Computed values

1. Cs$_2$CaCd$_2$Te$_4$ (C2/m, No. 12): PET-MAD-S 1.6 (machine-learned potential) E$_{form}$ -1.20 eV atom⁻¹
2. HfAg (P21/m): optB86b-vdW (remark: doubtful: it includes the strain energy of another functional's geometry) E$_{form}$ 0.05 eV atom⁻¹
3. InWO$_4$ (Cmmm, No. 65): PBEsol E$_{form}$ -1.87 eV atom⁻¹
4. Fe$_3$Al$_2$Si (P$\bar{3}$m1, No. 164): r2SCAN E$_{form}$ -0.20 eV atom⁻¹